We ran r2SCAN molecular dynamics on one impact of a neutral 14 eV Ar atom on graphite (0001) substrate (target at 0 K, bombarded at 60° to the normal, line of incidence 1.74 and 1.03 Å from two C atoms in the top surface plane, depth zero at the highest host atom, negative on the vacuum side) (remark: one trajectory, not a mean) and found that its projectile depth in the 43.7 fs snapshot is -1.97 angstrom, its projectile depth in the 51.1 fs snapshot is -1.91 angstrom, its projectile depth in the 70.3 fs snapshot is -2.11 angstrom, its projectile depth in the 89.6 fs snapshot is -2.55 angstrom, its projectile depth in the 108.9 fs snapshot is -3.06 angstrom and its projectile depth in the 128.1 fs snapshot is -3.59 angstrom. When one impact of a neutral 25 eV Cl atom on clean W(110) surface (normally incident, aimed 0.87 Å from a top-layer W atom and 0.84 Å from one 2.1 Å deep, substrate temperature 0 K, depths relative to the highest substrate atom, negative above it) is calculated with r2SCAN molecular dynamics (remark: one trajectory, not a mean), the projectile depth in the 31.5 fs snapshot is -1.04 angstrom, the projectile depth in the 38.7 fs snapshot is -1.31 angstrom, the projectile depth in the 45.4 fs snapshot is -1.77 angstrom, the projectile depth in the 51.7 fs snapshot is -2.24 angstrom, the projectile depth in the 58.2 fs snapshot is -2.71 angstrom and the projectile depth in the 64.8 fs snapshot is -3.17 angstrom. We ran r2SCAN molecular dynamics on one impact of a neutral 25 eV Cl atom on bare monoclinic HfO2(-111) slab (incident along the normal, aimed at a point 0.1 Å from the highest Hf atom, on a line that passes 1.69 Å from O at the top and 0.10 Å from Hf 0.9 Å below the top, slab at 0 K, depths below the host's highest atom, negative above it) (remark: one trajectory, not a mean) and found that its projectile depth in the 33.9 fs snapshot is -0.76 angstrom, its projectile depth in the 42.1 fs snapshot is -1.39 angstrom, its projectile depth in the 50.1 fs snapshot is -2.02 angstrom and its projectile depth in the 58.3 fs snapshot is -2.64 angstrom. We ran r2SCAN molecular dynamics on one impact of a neutral 25 eV Ar atom on bare Si(100) p(2x2) slab with tilted dimers (incident along the normal, on a line that passes 1.31 Å from Si 0.7 Å below the top and 0.90 Å from Si 1.4 Å below the top, slab at 0 K, depths below the host's highest atom, negative above it) (remark: one trajectory, not a mean) and found that its projectile depth in the 37.3 fs snapshot is 0.43 angstrom, its projectile depth in the 63.4 fs snapshot is 0.91 angstrom, its projectile depth in the 135 fs snapshot is 1.31 angstrom, its projectile depth in the 219 fs snapshot is 0.56 angstrom, its projectile depth in the 303 fs snapshot is -1.16 angstrom and its projectile depth in the 351 fs snapshot is -2.33 angstrom.